DFT results

Formula; Theory; Remark; Result
Pt(111) on rock salt-structured MgO(110); r²SCAN+rVV10 with HSE06 band edges; -; n-type SBH 3.62 eV
orthorhombic perovskite CaMnO3(010)/kesterite-type Cu2ZnSnS4(100) interface; r²SCAN+rVV10 with HSE06 band edges; -; "VBO (CaMnO3 relative to Cu2ZnSnS4) -1.51 eV; CBO (CaMnO3 relative to Cu2ZnSnS4) -0.927 eV"
Im-3m W(111) on Pnma Sb2S3(100); r²SCAN+rVV10; this method failed a lab check: work of separation; work of separation (WoS) 2.78 J m⁻²
cubic PbS(100) contacted by anti-ThCr2Si2-type Gd2BiO2(001); r²SCAN+rVV10 with HSE06 band edges; "this method failed a lab check: a barrier's change between two metals on one substrate; 4f levels left out"; p-type SBH 0.491 eV